First-principles data

Task: estimate the r2SCAN with HSE06 band edges result for the Cu self-interstitial (Cu_{i}) in copper(III) oxide in Fdd2, #43 (in equilibrium with the phases into which the crystal would decompose) (remark: further charges may be stable).
Answer: defect formation energy at mid-gap 0.21 eV

Q: What does r2SCAN with HSE06 band edges give for O vacancy in LaAgOTe in P4/nmm (in the growth that favours it most) (remark: further charges may be stable)?
A: The defect formation energy at mid-gap is 2.26 eV.

Task: estimate the r2SCAN with HSE06 band edges result for a S monovacancy (VS) in BeCd3S4 in P-43m, #215 (in the growth that favours it most).
Answer: defect formation energy at mid-gap 0.73 eV

Q: What does r2SCAN+rVV10 with HSE06 band edges give for an Y monovacancy (VY) in Y4GeTe4 in C2/m, #12 (site 4i at 0.41 0 0.09, in the growth that favours it most) (remark: further charges may be stable)?
A: The defect formation energy at mid-gap is 3.07 eV.

Q: What does r2SCAN with HSE06 band edges give for In on Cd's site in Cu2CdGeSe3S in Cm (in the growth that favours it most)?
A: The defect formation energy at mid-gap is 0.28 eV.

Q: What does r2SCAN with HSE06 band edges give for a substitutional La impurity at the Ca site (LaCa) in cubic antiperovskite BiCa3N (in the growth that favours it most)?
A: The defect formation energy at mid-gap is -0.37 eV.

Task: estimate the r2SCAN with HSE06 band edges result for a substitutional N impurity at the O site (N_{O}) in V3BiSr2O11 in P-1, #2 (site 2i at 0.47 0.66 0.41, in the growth that favours it most).
Answer: defect formation energy at mid-gap 2.76 eV

Q: What does r2SCAN+rVV10 with HSE06 band edges give for a substitutional In impurity at the Cd site (InCd) in Cd2MgSe2S in Cmc21, #36 (in the growth that favours it most) (remark: further charges may be stable)?
A: The defect formation energy at mid-gap is -0.31 eV.

Q: What does r2SCAN+rVV10 with HSE06 band edges give for a S monovacancy (VS) in Cd5SeS4 in R3m, #160 (site 3a at 0 0 0.25, in the growth that favours it most) (remark: further charges may be stable)?
A: The defect formation energy at mid-gap is 1.28 eV.

Q: What does r2SCAN+rVV10 with HSE06 band edges give for La on Hg's site in Na4HgP2 in R-3m (in the growth that favours it most) (remark: further charges may be stable)?
A: The defect formation energy at mid-gap is 1.76 eV.

Task: estimate the r2SCAN with HSE06 band edges result for Sn on Sb's site in CaCuSb in P63/mmc (in the growth that favours it most).
Answer: defect formation energy at mid-gap -0.24 eV

Q: What does r2SCAN+rVV10 with HSE06 band edges give for a S monovacancy (VS) in InCdAsS in R3m, #160 (in the growth that favours it most)?
A: The defect formation energy at mid-gap is 1.30 eV.

Task: estimate the r2SCAN with HSE06 band edges result for antisite In on the Rb sublattice (InRb) in In5RbS8 in C2/m, #12 (in the growth that favours it most) (remark: further charges may be stable).
Answer: defect formation energy at mid-gap -0.08 eV

Task: estimate the r2SCAN with HSE06 band edges result for a Zn monovacancy (VZn) in kesterite ZnAg2GeS4 (in the growth that favours it most) (remark: further charges may be stable).
Answer: defect formation energy at mid-gap 0.79 eV

Task: estimate the r2SCAN+rVV10 with HSE06 band edges result for a substitutional Sn impurity at the In site (SnIn) in In2TeSe2 in I41md, #109 (in the growth that favours it most) (remark: further charges may be stable).
Answer: defect formation energy at mid-gap 0.62 eV

Task: estimate the r2SCAN with HSE06 band edges result for a substitutional As impurity at the S site (AsS) in indium monosulfide in Pnnm, #58 (in the growth that favours it most).
Answer: defect formation energy at mid-gap 1.15 eV

Q: What does r2SCAN+rVV10 with HSE06 band edges give for a substitutional Al impurity at the Ge site (AlGe) in γ-Sr2GeSe4 (in the growth that favours it most)?
A: The defect formation energy at mid-gap is 0.48 eV.

Q: What does r2SCAN+rVV10 with HSE06 band edges give for a H interstitial defect (H_{i}) in K8At5Br3 in R-3m, #166 (in the growth that favours it most)?
A: The defect formation energy at mid-gap is 2.71 eV.

Q: What does r2SCAN with HSE06 band edges give for a substitutional N impurity at the S site (NS) in Er3NdS6 in P21/m, #11 (site 2e at 0.39 0.25 0.56, in the growth that favours it most) (remark: further charges may be stable)?
A: The defect formation energy at mid-gap is 1.45 eV.

Q: What does r2SCAN with HSE06 band edges give for a substitutional F impurity at the O site (FO) in norsethite barium magnesium carbonate in R-3c, #167 (in the growth that favours it most)?
A: The defect formation energy at mid-gap is 2.15 eV.

Q: What does r2SCAN with HSE06 band edges give for a H interstitial defect (H_{i}) in BiSrO3 in C2/c, #15 (in equilibrium with the phases into which the crystal would decompose) (remark: further charges may be stable)?
A: The defect formation energy at mid-gap is 0.66 eV.

Q: What does r2SCAN+rVV10 with HSE06 band edges give for a substitutional Se impurity at the Te site (SeTe) in PdBaTe in I41md, #109 (in the growth that favours it most)?
A: The defect formation energy at mid-gap is 0.53 eV.

Task: estimate the r2SCAN with HSE06 band edges result for a substitutional Eu impurity at the Ca site (EuCa) in CaAl2O7B2 in R-3c, #167 (in the growth that favours it most).
Answer: defect formation energy at mid-gap 0.22 eV

Task: estimate the r2SCAN with HSE06 band edges result for the Ag self-interstitial (Ag_{i}) in Nb3AgO8 in Ibam, #72 (in equilibrium with the phases into which the crystal would decompose) (remark: further charges may be stable).
Answer: defect formation energy at mid-gap 1.78 eV

Q: What does r2SCAN with HSE06 band edges give for Cl on O's site in In(SeO3)(OH) in P-1 (site 2i at 0.35 0.88 0.31, in the growth that favours it most)?
A: The defect formation energy at mid-gap is 1.66 eV.

Task: estimate the r2SCAN with HSE06 band edges result for antisite Cu on the Ge sublattice (CuGe) in CuGeAsS in R3m, #160 (in the growth that favours it most) (remark: further charges may be stable).
Answer: defect formation energy at mid-gap 1.39 eV

Task: estimate the r2SCAN with HSE06 band edges result for a substitutional F impurity at the O site (FO) in Hf7Ca2O16 in R-3, #148 (site 18f at 0.01 0.29 0.96, in the growth that favours it most) (remark: further charges may be stable).
Answer: defect formation energy at mid-gap -0.92 eV

Q: What does r2SCAN with HSE06 band edges give for a Se monovacancy (VSe) in Al2CuAgSe4 in I-42m, #121 (in the growth that favours it most)?
A: The defect formation energy at mid-gap is 2.08 eV.

Task: estimate the r2SCAN with HSE06 band edges result for a Si monovacancy (VSi) in TiSrSiO5 in C2/c, #15 (in the growth that favours it most).
Answer: defect formation energy at mid-gap 4.14 eV

Q: What does r2SCAN with HSE06 band edges give for a Ba monovacancy (VBa) in SnGaBaH in P3m1, #156 (in equilibrium with the phases into which the crystal would decompose)?
A: The defect formation energy at mid-gap is 2.26 eV.

Task: estimate the r2SCAN with HSE06 band edges result for a substitutional Te impurity at the Sb site (TeSb) in CdSbS2Cl in Pnma, #62 (in the growth that favours it most).
Answer: defect formation energy at mid-gap 0.51 eV

Task: estimate the r2SCAN with HSE06 band edges result for C on As's site in YZnAsO in P4/nmm (in the growth that favours it most).
Answer: defect formation energy at mid-gap 2.59 eV